Li on Zn's site next to a vacancy of In in InGaZnO4 (P2/m) (with its cations ordered, on the In site with 6 O neighbours at a mean 2.19 Å, net spin 2 μB at charge -2 and 1 μB at charge -3) was studied in DD-r2SCAN (remark: one charge is never the lowest (negative U); the pair isn't bound at some charges), where its offset ΔQ of the potential energy curve minima for charge states -2 and -3 equals 3.07 amu^½ Å and its maximum displacement of any atom between the q = -2 and q = -3 geometries equals 0.19 Å.